{"compound": "aqueous Si–Ge oxidation reaction between H2SO5 and the SiH(GeH3)(OH)–GeH3 molecular cluster model of SiGe", "system": "3 more explicit waters, c(etchant) = 1 mol/L, etchant preassembled, oxidation in multiple steps", "method": "r2SCAN-D4/SMD//B3LYP-D4", "remark": "this method missed its lab check; ωB97M-V's barriers for Ge and SiGe are far above those from measured etch rates", "Gibbs energy barrier at 25 °C (largest rise from the reactants or any minimum reached first) [kJ/mol]": 67.4, "log10 of the Eyring rate per bond in s⁻¹ (25 °C, 1 mol/L of preassociated etchant)": 1.0}